Formula	Symmetry	Functional	Net moment [μB per atom]
Ag2CdGeTe4	I-4	r²SCAN	0.00